| compound | case | functional | remark | grafting energy per molecule from the vapour onto the ungrafted surface (favourable when negative) [eV] |
|---|---|---|---|---|
| bare Pt(111) substrate | ordered monolayer of the phosphonic acid C8H19O3P (R-PO(OH)2 → RPO3H* + ½ H2, R = octyl), molecular coverage 3.75 nm⁻², 1 per periodic cell | optB88-vdW on rev-vdW-DF2 geometries | not checked against measurements | -1.83 |